Calculated properties

Within r2SCAN+rVV10, the reaction Zr* + 4 F* + 3 Zn(C2H5)2(g) → Zr vacancy + ZrF(C2H5)3(g) + 3 ZnF(C2H5)(g) at a top Zr atom (originally bonded to 6 F) on amorphous ZrF4 (1.39 nm² cell) (remark: this method missed its lab check on which materials etch; one site of one small amorphous model) is found to have a ΔE_rxn per atom removed (overall reaction) of 6.62 eV.
Within ωB97M-V//r2SCAN+rVV10, the reaction Sn* + 4 F* + 3 HBr(g) → Sn vacancy + SnFBr3(g) + 3 HF(g) at a top Sn atom (originally bonded to 6 F) on SnF4(001) (1.65 nm² cell) (remark: r2SCAN+rVV10 missed its lab check on which materials etch) is found to have a ΔE_rxn per atom removed (overall reaction) of 2.56 eV.